[ωB97M-V//ωB97X-D3(BJ)] gaseous Ti(NEtMe), name: (ethylmethylamido)titanium: Ti 4s share of the extra electron's orbital in the relaxed anion = 77 %, Ti 3d share of the extra electron's orbital in the relaxed anion = 5 %, share of the extra electron's orbital in the relaxed anion that lies outside the free atoms' occupied shells = 17 %, root-mean-square radius of the extra electron's orbital in the relaxed anion = 2.7 Å